Simulation summary

bare bixbyite In2O3(111), reaction HfCl4 → HfCl3* + Cl* (dissociative adsorption), 1.78 nm² cell | ωB97M-V//r²SCAN+rVV10 (remark: r2SCAN+rVV10 missed its lab check on barriers; a lower path may exist; other bonds change too) | activation barrier from the start of the path: 0.23 eV | transition-state energy relative to the separated reactants: -2.79 eV | activation energy of the reverse reaction: 0.21 eV
free-standing Hf$_{0.5}$Zr$_{0.5}$O$_2$ slab (parent phase: monoclinic P21/c, orientation: (111), cation layers: 5), Hf and Zr in alternate planes, 1×2 cell, bare | r²SCAN+rVV10 (remark: not checked against measurements) | longitudinal surface stress along the 7.29 Å edge of the surface cell (negative if compressive): 4.62 N/m | surface stress f$_⊥$ (perpendicular to the 7.29 Å cell edge, positive for tension): 1.92 N/m | absolute value of the shear surface stress τ$_{xy}$ with x parallel to the 7.29 Å lattice vector: 1.40 N/m
gaseous As2, name: diarsenic | ωB97M-V//ωB97X-D3(BJ) | positive-ion energy change on relaxing from the neutral's geometry: -0.13 eV | negative-ion energy change on relaxing from the neutral's geometry: -0.13 eV
a-InGaZnO$_4$ (cooling rate 3 K/ps), Ga atom (neighbours O at 1.78, 1.81, 1.86 and 2.00 Å; nearest metal Ga at 2.76 Å; 3.74 Å from the defect) at an O vacancy (charge +2; the missing O was bonded to 2 In, 1 Ga and 1 Zn; nearest metals Zn at 2.0 Å, In at 2.4 Å, Ga at 2.6 Å, In at 2.8 Å and Zn at 3.2 Å) | r2SCAN meta-GGA (remark: not checked against measurements; a learned potential made the glass; without the cell's charged background, about 0.2 eV higher per unit of positive charge; with the core hole its sign may differ) | initial-state Ga 1s core-level binding energy shift relative to the Ga average in the defect-free film: 0.37 eV | initial-state gallium 1s core-electron binding energy minus that of the same atom without the defect: 0.61 eV